{"compound": "LaZn3Si2", "space_group": "P6/mmm", "method": "PET-OMAD-S (machine-learned potential)", "c44 [GPa]": 21.89}
{"compound": "Sc6GaTe2", "space_group": "P-62m", "method": "SevenNet-l3i5 (machine-learned potential)", "c44 [GPa]": 30.80, "VRH Poisson's ratio": 0.350, "longitudinal acoustic velocity (polycrystalline average) [km s⁻¹]": 4.662, "transverse sound velocity v_t of the polycrystalline aggregate [km s⁻¹]": 2.240, "Debye temperature from elastic constants [K]": 264.4}
{"compound": "FeIrNi2", "space_group": "P-3m1", "method": "PET-OMat-S (machine-learned potential)", "c44 [GPa]": 74.40, "VRH Poisson's ratio": 0.318, "longitudinal acoustic velocity (polycrystalline average) [km s⁻¹]": 5.190, "transverse sound velocity v_t of the polycrystalline aggregate [km s⁻¹]": 2.684, "Debye temperature from elastic constants [K]": 387.5}
{"compound": "ordered GaP0.5As0.5", "space_group": "R3m", "method": "PET-OMat-S+D3(BJ) (machine-learned potential)", "c44 [GPa]": 38.20, "VRH Poisson's ratio": 0.252, "Vickers hardness H_V from an empirical formula [GPa]": 6.595, "longitudinal acoustic velocity (polycrystalline average) [km s⁻¹]": 5.278, "transverse sound velocity v_t of the polycrystalline aggregate [km s⁻¹]": 3.038, "Debye temperature from elastic constants [K]": 361.1}
{"compound": "Ti2Ru4RhAl3", "space_group": "P4mm", "method": "PET-OMat-S (machine-learned potential)", "c44 [GPa]": 88.50}
{"compound": "face-centered cubic Pt", "method": "LDA", "c44 [GPa]": 80.54, "VRH Poisson's ratio": 0.396, "longitudinal acoustic velocity (polycrystalline average) [km s⁻¹]": 4.228, "transverse sound velocity v_t of the polycrystalline aggregate [km s⁻¹]": 1.755, "Debye temperature from elastic constants [K]": 241.3, "observed": "C44 76.5 GPa (single crystal, 300 K), Poisson's ratio 0.39 (298 K, annealed), longitudinal speed of sound 4080 m/s, or 4.08 km/s (fcc, 293 K), transverse speed of sound 1.7 km/s, Debye temperature 240 K (fcc)"}
{"compound": "CuSe", "space_group": "F-43m", "method": "PBEsol", "c44 [GPa]": 15.69, "VRH Poisson's ratio": 0.443, "longitudinal acoustic velocity (polycrystalline average) [km s⁻¹]": 3.950, "transverse sound velocity v_t of the polycrystalline aggregate [km s⁻¹]": 1.267, "Debye temperature from elastic constants [K]": 158.9}
{"compound": "PdCoSi", "space_group": "P-62m", "method": "PET-OMat-S (machine-learned potential)", "c44 [GPa]": 103.3, "VRH Poisson's ratio": 0.327, "longitudinal acoustic velocity (polycrystalline average) [km s⁻¹]": 5.841, "transverse sound velocity v_t of the polycrystalline aggregate [km s⁻¹]": 2.963, "Debye temperature from elastic constants [K]": 424.0}